Simulation summary

In experiments on bulk Al2S3 (P61), the band gap is 4.1 eV. We ran DFT-HSE06 on the (10-10) surface of Al2S3 (space group R-3c) (5.2 Å film) and found that its calculated VBM–CBM gap is 4.0 eV.
When Sc2TaNbO8 (space group Immm) is calculated with revPBE, the calculated VBM–CBM gap is 2.4 eV.
We ran revTPSS on RhTaO4 (space group I4_1md) and found that its calculated VBM–CBM gap is 1.1 eV.
In the lab, bulk Ti2O3 (corundum, R-3c) shows a band gap of 0.2 eV (298 K). We ran DFT-PBE on the (100) surface plane of Th2S3-type Ti2O3 (space group Pnma) (3.9 Å thick film) and found that its calculated VBM–CBM gap is 0.5 eV.
We ran WC on Zr5CN4 (space group C2/m) and found that its calculated VBM–CBM gap is 0.0 eV.
When the (010) surface plane of Ga3P2As (space group Imm2) (5.8 Å thick film) is calculated with HSE06@PBE, the calculated VBM–CBM gap is 0.7 eV.
We ran PBE+D3(BJ) on As2Sb2SeS2Te3 (space group P-1) and found that its calculated VBM–CBM gap is 0.2 eV.
We ran DFT (LDA) on Pb3Sn2GeP6 (space group P31m) and found that its calculated VBM–CBM gap is 0.5 eV.